With harmonic transition-state theory on rev-vdW-DF2, we obtain for *MoO2I2 → *MoOI2 + *O over Mo(111) (remark: this method missed its lab check on barriers; a bond is so stretched that an adsorbate may be little more than its pieces; it probably has a faster way to split) a lg(k_fwd/s⁻¹) at 200 °C of 6.5, a lg(k_fwd/s⁻¹) at 300 °C of 7.7 and a lg(k_fwd/s⁻¹) at 400 °C of 8.5. With rev-vdW-DF2, we obtain for the H-elimination step cyclo[CH2CH2CH2CH2CH2CH2]* → cyclo[CH2CH2CH2CH2CH2CH]* + H* on an Ir(211) slab (remark: this method missed its lab check) a reaction barrier measured from the adsorbed reactant of 0.30 eV and a TS energy vs. gas-phase reactant of -0.54 eV. With HSE06-D3(BJ)//r²SCAN+rVV10, we obtain for the reaction Hf* + 4 Cl* + NH3(g) → Hf vacancy + HfCl4(NH3)(g) at a top Hf atom (originally bonded to 4 O and 3 Cl) on chlorinated m-HfO2(-111) with 9.2 Cl/nm² (1.31 nm² cell) (remark: not checked against measurements; includes the strain of a crowded layer; may include a rearrangement of the surface) an energy change of the overall reaction per etched atom of 0.85 eV. With r2SCAN, we obtain for TiN (space group Fm-3m) (under a constant hydrostatic tension of 2 GPa, in tension along [100], other stresses relaxed, stress and strain counted from the hydrostatic state) (remark: not checked against measurements; approximate; only a few wavevectors were tested) a Cauchy stress at the first lattice instability (soft-phonon type) of 26.9 GPa and a relative elongation ΔL/L0 at the first loss of stability of 7.5 %. Calculations on α-PbO2-type TiO2 with 2 Mg for Ti and 2 O vacancies in 8 formula units (lowest arrangement found, stress-free) with r²SCAN+rVV10 (remark: this method missed its lab check; the rutile cell is probably only metastable; the α-PbO2-type cell is probably only metastable; the α-PbO2-type cell is partly reconstructed; these methods wrongly put other TiO2 phases below rutile; the α-PbO2-type cell's phonons weren't tested) yield a ΔE vs. rutile of -70.6 meV per formula unit. With HSE06, we obtain for Si at the Hf position (Si_Hf) in HfZrO4 (space group Pc) (polar orthorhombic phase, Hf and Zr in alternate (001) planes, charge -1, spin 1/2, about C1 symmetry, nucleus: Zr with 7 O at 2.09 to 2.29 Å, 3.34 Å from the atom with the most spin) (remark: the isotropic part is numerically unsure by about 3 MHz; the isotropic part lacks core polarization) an A(⁹¹Zr) principal value (smallest in magnitude) of -5.56 MHz, an A(⁹¹Zr) principal value (middle in magnitude) of -5.71 MHz and a largest-magnitude principal value of the ⁹¹Zr hyperfine tensor of -7.85 MHz. With CCSD(T)//ωB97X-D3(BJ), we obtain for the gas-phase dissociative electron attachment e⁻ + Cu(NHMe) → Cu⁻ + NHMe (remark: not checked against measurements) a thermochemical threshold at 0 K of 1.09 eV. Calculations on the band of the rock of CH3 bonded to N (mixed with the rock of CH3 bonded to C; the higher in wavenumber of 2 such; 2 modes per cell) at the reacting site after the step N-H* + Hf(NEtMe)4 → N-Hf(NEtMe)3* + HNEtMe on α-cristobalite SiO2(101) with 4.9 NH2 per nm² (1.6 nm² cell) with rev-vdW-DF2 (remark: not checked against measurements; one of several forms of this termination; the product may have lower forms) yield an out-of-plane IR intensity per cell of 1.7 km/mol. Calculations on Si–Si bond cleavage in the silicon cluster model SiH(SiH3)2-SiH3 by OH⁻ in the presence of N(CH3)4⁺ in aqueous solution (3 further explicit waters, etchant at 1 mol/L, its parts already together, associative path) with PBE0-D3(BJ)/SMD//B3LYP-D4 (remark: this method missed its lab check) yield a largest free energy barrier at 25 °C measured from the reactants or any preceding minimum of 60.2 kJ mol⁻¹ and a common logarithm of the transition-state theory (TST) rate per bond per second with 1 molar pre-associated etchant at 25 °C of 2.3. With RPBE on r²SCAN geometries, we obtain for an extra Rh atom in amorphous Ta36Si14N50 (relaxed from the largest voids, mean over sites) (remark: the same calculation in r2SCAN missed its lab check; a learned potential made the glass; the glass settled further at some sites; single hops understate the barrier to diffusion) a lowest barrier for a single hop of 1.26 eV and a dissolution energy at the saddle point of the lowest-barrier hop, relative to bulk Rh of 1.23 eV. Calculations on a freestanding Al2O3 thin film with (001) surfaces and 6 cation layers derived from the bulk θ structure (C2/m) (indexed on a 11.8 × 2.9 × 5.6 Å cell, at -2% biaxial strain, bare) with r²SCAN+rVV10 (remark: not checked against measurements) yield an avg. cation Bader charge, cation layer no. 1 from surface, avg. of both faces of 2.50 e, an avg. cation Bader charge, cation layer no. 2 from surface, avg. of both faces of 2.50 e and an avg. cation Bader charge, cation layer no. 3 from surface, avg. of both faces of 2.50 e. With r²SCAN+rVV10, we obtain for the reaction N-H* + B2H6 → N-B2H5* + H2 on a-Si3N4 slab terminated by NH2 (4.3 nm⁻²) and NH (4.3 nm⁻²) (1.16 nm² cell) (remark: its edge-sharing tetrahedra may be unusually reactive; one patch of a glass that a learned potential made; other bonds change too; the slab has a lower form) a length of the new B-N bond in the product of 1.42 angstrom. Calculations on the initial uptake of (2,4-dimethylpentadienyl)(ethylcyclopentadienyl)ruthenium after the inhibitor trimethoxy(propyl)silane (100 Pa; a layer with a one-molecule gap in each cell wherever it stays) on pair of bare Ru(0001) and, as its reference, amorphous SiO2 with 4.1 OH/nm² (precursor at 10 Pa) with transition-state theory on r²SCAN+rVV10 (no better than guessing on published processes) (remark: this method missed its lab check on sticking probabilities; first steps on ideal surfaces, not a film's selectivity; one patch of a glass that a learned potential made; the slab has a lower form; this approach missed its lab check on selectivity; uptake on SiO2 is rough) yield an orders of magnitude by which uptake on Ru(0001) is faster than on SiO2 at 250 °C of 7.1 and an orders of magnitude by which uptake on Ru(0001) is faster than on SiO2 at 350 °C of 5.8. Calculations on tetrakis(dimethylamido)hafnium adsorbed on bare C54-TiSi2(001) (1.57 nm² cell) with r²SCAN+rVV10 (remark: the slab has a lower form) yield a shortest distance from the molecule's N to the surface's Ti of 2.12 angstrom, a shortest distance from the molecule's Hf to the surface's Si of 2.86 angstrom, a relative lengthening of the molecule's most elongated Hf-N bond upon adsorption of 15 % and a net QTAIM (Bader) charge of the adsorbed species of -0.24 e. Calculations on Zn at the Ga position (Zn_Ga) in β-Ga2O3 (space group C2/m) (charge +1, spin 1, on the Ga site with 4 O at a mean 1.84 Å, about Cs symmetry, nucleus: Ga with 4 O at 1.82 to 1.87 Å, 3.23 Å from the atom with the most spin) with DD-PBE0 on HSE06 geometries yield a ⁶⁹Ga quadrupolar coupling constant CQ of -23.1 MHz and an atomic spin population (Voronoi partitioning) of -0.005 electrons. Calculations on SiH4 adsorbed on Co(0001) precovered with 1 ML H in fcc hollows (coverage 1.19 per nm², intact) with r²SCAN+rVV10 yield a deformation energy of the surface of 0.00 eV, a deformation energy of the adsorbate of 0.00 eV, an interaction term of the adsorption energy, with adsorbate and surface in their deformed geometries of -0.21 eV, an E_ads,nl (nonlocal dispersion part of the adsorption energy) of -0.15 eV, a ΔZPVE upon adsorption of 0.02 eV and a highest harmonic vibrational frequency of the adsorbate of 2234 1/cm. Calculations on an O atom (neighbours Zn at 1.89 Å (which has 2 O), Zn at 1.99 Å (4 O), Zn at 2.06 Å (4 O), In at 2.11 Å (5 O); 2.77 Å from the defect) at an O vacancy holding one H (charge 0; as H on metal; the missing O was bonded to 1 In and 3 Zn; nearest metals Zn at 2.0 Å, Zn at 2.2 Å, Zn at 2.3 Å, In at 2.4 Å and Zn at 2.7 Å) in a-InZnO (In:Zn = 1:2) with HSE06 on r²SCAN geometries (remark: not checked against measurements; a learned potential made the glass; it may ionize in a larger cell; this form is never the stable one in HSE06) yield a ¹⁷O isotropic hfcc of -70.5 MHz, a principal ¹⁷O HFCC (smallest in magnitude) of -55.8 MHz, an intermediate-magnitude principal value of the ¹⁷O hyperfine tensor of -56.3 MHz and a largest-magnitude principal value of the ¹⁷O hyperfine tensor of -99.3 MHz. Calculations on a 5-atom Cu nanocluster on W(110) with O occupying threefold hollows in a (2×1) superstructure at 50% of a monolayer (lowest heaped or upright form) with r²SCAN+rVV10 yield a minimum intra-cluster Cu-Cu bond length of 2.28 angstrom, a nearest-neighbor distance to a surface O atom of 1.88 angstrom, a total Bader charge of the cluster of 0.21 e, a net spin magnetization of the cluster by Hirshfeld partitioning of 0.0 μB and an adhesion energy relative to the free cluster frozen in its supported geometry (positive = bound) of 8.50 eV. With HSE06, we obtain for Re_Mo in free-standing monolayer 2H-MoS2 (remark: such sites, shapes and spins missed their lab check) a Bader (QTAIM) charge of the Re atom, q = -1 of 1.00 e. Calculations on C2H6* dissociation to 2 CH3* on CsCl-type RuSi(110) with Ru/Si termination with rev-vdW-DF2 (remark: not checked against measurements) yield a ΔE_rxn (species adsorbed separately) of 0.78 eV. With PBE0-D3(BJ)//ωB97X-D3(BJ), we obtain for the gas-phase dissociative ionization e⁻ + Ni(acac)2 → Ni(acac)⁺ + acac + 2 e⁻ (acac: acetylacetonato) (remark: not checked against measurements; a ground state's spin is unsure) a thermochemical threshold at 0 K of 10.87 eV. With r²SCAN on HSE06 geometries, we obtain for a N vacancy defect (Vac_N) in c-BN (charge 0, spin 1/2, about D2d symmetry, nucleus: N with 4 B at 1.56 to 1.60 Å, 1.6 Å from the atom with the most spin, mean of 4 alike) (remark: in a test radical the isotropic part was over 25% off the all-electron value) a ¹⁴N isotropic hyperfine coupling constant of -1.95 MHz and a ¹⁴N anisotropic hyperfine constant b (A∥ = a + 2b) of 0.32 MHz. Calculations on a Br atom (bonded to Si of the surface) of adsorbed atomic Br on clean NiSi(010) (Pnma setting, b the shortest axis) (coverage 0.89 per nm²) with r²SCAN+rVV10 (remark: the thin slab distorts; the surface is metastable, as it has a lower form) yield a bromine–silicon bond distance to the surface of 2.27 angstrom and a vertical position with respect to the top non-H surface atom prior to adsorption of 2.2 angstrom. With scalar-relativistic r²SCAN, we obtain for an isolated pair of neutral S and V atoms (lowest electronic state found) an energy gap between the two lowest electronic configurations found at 1.5 Å of 0.16 eV, an energy gap between the two lowest electronic configurations found at 1.6 Å of 0.61 eV and an energy gap between the two lowest electronic configurations found at 1.8 Å of 0.58 eV.